HSE06 run on Cu3AsS4 (P-43m), +0.8% biaxial strain in the (001) plane finished: lowest zone-center optical phonon frequency (negative if imaginary) = 66.40 cm^-1
SevenNet-0 (machine-learned potential) run on In₄NSb₃ (#156) finished: formation energy from the elements = 0.17 eV atom⁻¹
GFN1-xTB (tight binding) run on In3Ga2Al2P7 (I-4m2) (remark: without LO-TO splitting) finished: top zone-centre optical mode = 387 cm^-1
SevenNet-0 (machine-learned potential) run on O₄PtRu (#65), at 6 GPa finished: lowest zone-center optical phonon frequency (negative if imaginary) = 83.26 cm^-1
evGW@r²SCAN run on GaPOS3 (P1), +2.4% uniaxial strain along [001], other dimensions held finished: theoretical bandgap energy = 5.44 eV
PBEsol run on Ag₄Cd₂S₇SeSi₂ (#6) finished: formation energy from the elements = -0.46 eV atom⁻¹
r2SCAN run on BrCl₃CsCu₂Tl (#1) finished: average Br nearest-neighbor distance = 2.251 Å
LAK run on Ca₂PSiSn₂ (#99) (remark: doubtful: it includes the strain energy of another functional's geometry) finished: formation energy from the elements = -0.39 eV atom⁻¹
r2SCAN run on In₃Sb₂Se₆Y (#8) finished: volume = 29.6 Å3/atom
PBEsol run on CaF₆FeIn (#156) finished: formation energy from the elements = -2.49 eV atom⁻¹
LDA run on Sn3Si2Ge2C3 (Cm) finished: volume = 16.3 Å3/atom
r2SCAN run on FeLa₂O₆Zn (#148), at 10 GPa (remark: doubtful) finished: lowest zone-center optical phonon frequency (negative if imaginary) = 31.90 cm^-1
HSE06 run on Pd₅Sn (#12), (010) plane strained biaxially by +3% finished: volume = 15.8 Å3/atom
PBEsol run on AuBaCaP (#216) finished: bulk modulus B0 = 50 GPa
BEEF-vdW run on Al₂N₄SnZn (#121) finished: electron effective mass m* = 0.20 m_e
vdW-DF run on CuBS2 (I-42d), -0.5% uniaxial strain along [110] finished: volume = 15.3 Å3/atom
PET-OMat-S+D3(BJ) (machine-learned potential) run on HgMgTe₄Zn₂ (#121) finished: volume = 31.0 Å3/atom
TPSS run on AuSn₂ (#58), (010) plane strained biaxially by +1.5% finished: average DOS within approximately ±0.2 eV of the Fermi level = 0.436 states/eV per atom
PBEsol run on Au2SiBi2 (P21/m) finished: polycrystalline shear wave velocity = 0.943 km s⁻¹, elastic-constant Debye temperature TD = 110.4 K
PET-OMat-S (machine-learned potential) run on WRu2In (P4/mmm) (remark: without LO-TO splitting) finished: top zone-centre optical mode = 179 cm^-1
r2SCAN run on ordered Cd₀.₂₅Zn₀.₇₅S (#25) finished: formation energy from the elements = -0.94 eV atom⁻¹
PBEsol run on Hf₂N₄RuTi (#10) finished: bulk modulus B0 = 282 GPa
AM05 run on N₂SeZr₂ (#194), (0001) plane strained biaxially by -0.5% finished: volume = 14.9 Å3/atom
r2SCAN run on CMo₂Zn (#187) finished: crystal density = 8.605 g cm⁻³, mean nearest-neighbour distance = 2.317 Å, unit cell dimension a = 2.876 Å, lattice parameter c = 7.255 Å, average distance from the Zn site to its 12 nearest neighbors = 2.836 Å
r2SCAN run on BiGaF6 (R-3) (remark: doubtful: it relaxed to a cell whose proportions differ from the given one's by over 8%) finished: lowest zone-center optical phonon frequency (negative if imaginary) = 107.8 cm^-1
r²SCAN+SOC run on PbSc₃ (#221) finished: average DOS within approximately ±0.2 eV of the Fermi level = 2.164 states/eV per atom
r2SCAN run on CaGe₂PdRu (#119) finished: unit cell dimension a = 4.153 Å, lattice parameter c = 10.53 Å, crystal density = 7.183 g cm⁻³, mean nearest-neighbour distance = 2.612 Å, mean bond length at the Ge site for 5-fold coordination = 2.493 Å
HSE06 run on Mg₂Se₄TeZn₃ (#160), -1.2% uniaxial deformation along [11̄00] finished: mean strain normal to the load axis = 0.356 %
HSE06 run on Br₅Cs₂MoO (#107), +3% biaxial strain in (001), no Poisson relaxation finished: theoretical bandgap energy = 2.60 eV
AM05 run on FeInMn₂ (#216) (remark: not the ground state) finished: formation energy from the elements = 0.32 eV atom⁻¹
MS-B86bl run on YScCO (P63mc) finished: hole effective mass mh* harmonically averaged over directions = 1.137 m_e
rMS-RPBEl run on SrAgCuGe2 (I-4m2) finished: average DOS within approximately ±0.2 eV of the Fermi level = 0.313 states/eV per atom